Within r2SCAN on r2SCAN+rVV10 geometries, an O atom (in OH; bonded to H, and to 3 Ta of the surface; one of 2 alike) of reacted H2O2 (split into 2 × OH (on Ta)) on clean (110) surface of tantalum (surface concentration Γ = 0.81 nm⁻²) (remark: other products may be lower) is found to have a Bader effective charge of oxygen in the ground state of -1.39 e, a Bader charge on core-ionised O, counting the hole's positive charge of -0.98 e, an adsorbate's uptake of Bader electrons in response to core ionisation (overstates the charge transfer) of 0.44 and a range of initial-state O 1s core-level shifts among like atoms (max − min) of 0.05 eV.
A Bi-on-Mo substitution in MoP (No. 187) was studied in PBEsol on r2SCAN geometries (remark: not checked against measurements), where its Bi impurity formation energy, referenced to bulk Bi and bulk Mo equals 5.98 eV.